Calculated properties

hydroxylated hexagonal La2O3(0001) surface with 10.0 OH/nm², reaction O-H* + O-TiCl3* → (O)2TiCl2* + HCl (later ligand exchange; following O-H* + TiCl4 → O-TiCl3* + HCl; the grafted Ti is bonded to one O and two OH of the surface), 1.20 nm² supercell by r2SCAN+rVV10 => change in the reaction energy on including ZPE, with the products fully separated -0.16 eV
Ge(100)-(2×1):H with one H per dimer atom, etch step H(g) → H (on the site's neighbour Ge), with the surface's Ge-Ge parted (the first reaction of H• near the Ge-Ge back bond of (*Ge)2GeH2; once the site has reacted with 1 H2), cell area 1.28 nm² by r2SCAN+rVV10 => ZPE correction to the reaction energy (separated reactants → product) 0.18 eV
Cl-terminated Si(100)-(2×1), one Cl per dimer atom, etch step (*Si)SiCl3 + *Si-Cl → *Si-*Si + SiCl4(g), where the two that stay were already bonded before the step (SiCl4 leaving, with a neighbour's Cl; once the site has reacted with 2 Cl2; Ge in place of one of the site's Si neighbours), 1.18 nm² supercell by r2SCAN+rVV10 (remark: a ligand bridges two atoms, which the equation doesn't show; includes the strain of a crowded layer; other bonds change too) => ZPE correction to the reaction energy with products fully separated -0.03 eV
β-Si3N4(10-10) surface without terminating groups, etch step CCl4(g) → CCl3 (near the surface, with no covalent bond to it) + Cl (on 1 Si), with the surface's N-Si and N-Si parted (CCl4 breaking its C-Cl bond), cell area 1.32 nm² by r2SCAN+rVV10 (remark: a lower product lies off this path) => ZPE correction to the reaction energy (separated reactants → product) -0.01 eV
otherwise clean Si(001)-(2×1), reaction I* + H* → HI(g) (recombinative desorption) at neighbouring atoms of two dimers in one row (Si-I and Ge-H), cell area 2.36 nm² by r2SCAN+rVV10 (remark: a state with two lone dangling bonds may have a lower, spin-polarized form) => zero-point correction to ΔE_rxn to the separated products -0.10 eV
bixbyite In2O3(111) ALD starting surface with 3.4 bridging hydroxyls (OH) per nm², reaction O-H* + O-InMe(dmp)* → (O)2In(dmp)* + CH4 (later ligand exchange; following O-H* + InMe2(dmp) → O-InMe(dmp)* + CH4; the grafted In is bonded to one O and one OH of the surface; dmp = 3-dimethylaminopropyl), 1.78 nm² supercell by r2SCAN+rVV10 (remark: may be largely strain) => change in the reaction energy on including ZPE, with the products fully separated -0.09 eV